Simulation summary

Ge6SiC in R3m, +0.5% strain applied along the [0001] axis by r2SCAN => mean atomic volume 20 Å³ per atom
NbMo2 in Cmcm by r2SCAN => mean atomic volume 16 Å³ per atom